With RPBE on rescaled r2SCAN geometries, we obtain for one H atom captured by the Ti monovacancy in titanium disilicide (TiSi2) (Cmcm) (remark: not checked against measurements) a base-10 logarithm of the number of vacancies per host atom needed to bind half of the hydrogen atoms at 100 °C of -4.9, a base-10 logarithm of the number of vacancies per host atom needed to bind half of the hydrogen atoms at 400 °C of -2.7 and a base-10 logarithm of the number of vacancies per host atom needed to bind half of the hydrogen atoms at 800 °C of -1.7. With r2SCAN+rVV10 on rescaled r2SCAN geometries, we obtain for one H atom captured by the C monovacancy in tungsten semicarbide (W2C) (P-31m) (lowest in energy of the symmetry-distinct C sites) (remark: not checked against measurements) a base-10 logarithm of the number of vacancies per host atom needed to bind half of the hydrogen atoms at 100 °C of -6.7, a base-10 logarithm of the number of vacancies per host atom needed to bind half of the hydrogen atoms at 400 °C of -3.7 and a base-10 logarithm of the number of vacancies per host atom needed to bind half of the hydrogen atoms at 800 °C of -2.3. With RPBE on rescaled r2SCAN geometries, we obtain for one H atom captured by the Zr monovacancy in zirconium monocarbide (ZrC) (Fm-3m) (remark: not checked against measurements; the lone vacancy reconstructs, with host C displaced off the lattice sites) a base-10 logarithm of the number of vacancies per host atom needed to bind half of the hydrogen atoms at 100 °C of -23.8, a base-10 logarithm of the number of vacancies per host atom needed to bind half of the hydrogen atoms at 400 °C of -13.2 and a base-10 logarithm of the number of vacancies per host atom needed to bind half of the hydrogen atoms at 800 °C of -8.4. Calculations on one H atom captured by the N monovacancy in diniobium nitride (Nb2N) (P-31m) (lowest in energy of the symmetry-distinct N sites) with PBEsol on rescaled r2SCAN geometries (remark: not checked against measurements) yield a base-10 logarithm of the number of vacancies per host atom needed to bind half of the hydrogen atoms at 100 °C of -8.5, a base-10 logarithm of the number of vacancies per host atom needed to bind half of the hydrogen atoms at 400 °C of -4.9 and a base-10 logarithm of the number of vacancies per host atom needed to bind half of the hydrogen atoms at 800 °C of -3.3.